Computed values

* bixbyite indium oxide (Ia-3), Na substituting for In, at the In site with 6 O neighbors (average distance 2.19 Å), spin moment 1 μB in the +1 charge state and 0 μB in the 0 charge state: HSE06 (remark: the same atoms are lower as another defect; the carrier changes its orbital on the way; the host also self-traps holes; from an extrapolated curve; such barriers missed their lab check, and real ones can be far lower) classical capture barrier from the configuration-coordinate curves (hole capture at charge 0) 0.06 eV, Marcus capture barrier (hole capture at charge 0) 0.08 eV
* fluorinated rutile SnO2(110), with 9.3 F per nm², reaction Sn* + 4 F* + Hacnac(g) → Sn vacancy + SnF3(acnac)(g) + HF(g) (acnac = 4-iminopent-2-en-2-olate) at a top Sn atom (originally bonded to 5 O and 1 F), 1.29 nm² cell: rev-vdW-DF2//r2SCAN+rVV10 (remark: r2SCAN+rVV10 missed its lab check on which materials etch; sensitive to the slab's thickness) overall reaction energy per atom removed 4.13 eV
* As2Se3 (C2/m), Ag on As's site, on the 4i site with 6 Se neighbours at a mean 2.68 Å: r2SCAN+rVV10 with HSE06 band edges (remark: less sure for a partly filled d or f shell; a charge may not be stable; this method missed its lab check) transition level above valence band (0/-1) 0.24 eV, transition level below conduction band (0/-1) 0.82 eV, transition level above valence band (-1/-2) 0.28 eV, transition level below conduction band (-1/-2) 0.79 eV, transition level above valence band (-2/-4) 0.93 eV, transition level below conduction band (-2/-4) 0.13 eV
* an O vacancy with added H near the interface of amorphous SiO2 on monolayer MoS2, 1.8 Å into the amorphous SiO2 from interface 1: HSE06+D3(BJ) (remark: one site in one model; one charge is only metastable; the passivant doesn't stay bonded at the defect; includes a wider rearrangement of the stack; this method missed its lab check) transition level above valence band of monolayer MoS2 (+2/+1) -1.93 eV
* polar o-ZrO2 co-doped on the cation sublattice with Mg (6.25%) and Ta (12.5%), zero stress, single Zr26Ta4Mg2O64 SQS, single domain, axis 1 ∥ long axis, axis 3 ∥ P (fluorite reference): PBEsol (remark: not checked against measurements) elastic constant C11 334 GPa, elastic constant C22 361 GPa, elastic constant C33 355 GPa, elastic constant C23 119 GPa, elastic constant C13 97 GPa, elastic constant C12 130 GPa
* hexagonal lanthanum oxide, Pd interstitial: DD-RSH-CAM (remark: a lower state may be missing; less sure for a partly filled d or f shell; r2SCAN misplaces the host's 4f levels; the host's gap may be too wide; this method missed its lab check) transition level above valence band (0/-2) 4.85 eV, transition level below conduction band (0/-2) 1.38 eV
* GaF3(01-12) (6-fold coordinated site), top Ga atom (originally bonded to 6 F) carrying 1 Br (the surface has 1 F fewer), surface area of 2.01 nm² per cell: r2SCAN+rVV10 Bader charge of the Ga atom 2.03 e, outward displacement of the Ga atom 0.06 Å, length of the Ga atom's shortest bond to the surface 1.94 Å, number of the Ga atom's remaining bonds to the surface 5
* diamond-cubic germanium (Fd-3m), S at a substitutional site paired with Ga at a substitutional site, overall spin moment 0 μB when the defect charge is +1, 1 μB when it is 0: HSE06 (remark: depends on the cell's size; from an extrapolated curve; such barriers missed their lab check, and real ones can be far lower) classical capture barrier from the configuration-coordinate curves (electron capture at charge +1) 0.32 eV
* the aqueous cleavage of the Ge-N bond of GeF3-NHGe(OH)3 (a cluster model of the oxidised surface of a nitride of Ge) by HF, 3 further explicit waters, etchant at 1 mol/L, associative path: ωB97M-V/SMD//B3LYP-D4 (remark: this method missed its lab check) gas-phase electronic part of the Gibbs energy barrier at 25 °C 5.8 kJ/mol, continuum solvation part of the Gibbs energy barrier at 25 °C 59.5 kJ/mol, zero-point part of the Gibbs energy barrier at 25 °C -7.8 kJ/mol, thermal enthalpy part of the Gibbs energy barrier at 25 °C -0.6 kJ/mol, entropic (-TΔS) part of the Gibbs energy barrier at 25 °C 0.0 kJ/mol
* Al3InP4 (P-43m), Sn substituting for Al, ordered alloy: r2SCAN Bader charge of the Sn atom (defect charge +1) 1.08 e
* zincblende gallium phosphide (F-43m), Ar interstitial, chemical potentials referenced to the elemental phases: r2SCAN with HSE06 band edges (remark: a lower state may be missing; not checked against measurements) formation energy with Fermi level in mid gap 5.90 eV, most stable charge with Fermi level in mid gap 0.00 e
* non-crystalline Ga-Zn oxide of metal composition Ga:Zn = 2:1, O atom (bonded to 2 Ga and 2 Zn; 2.95 Å from the defect) at interstitial H (charge -1; as H on metal; nearest metals Ga at 1.5 Å, Zn at 2.4 Å, Ga at 2.5 Å, Ga at 2.9 Å and Ga at 3.3 Å): r2SCAN (remark: such values missed their lab check; a learned potential made the glass; usually not the lowest form at this charge) quadrupole coupling C_Q of ¹⁷O 3.00 MHz, field-gradient asymmetry η 0.52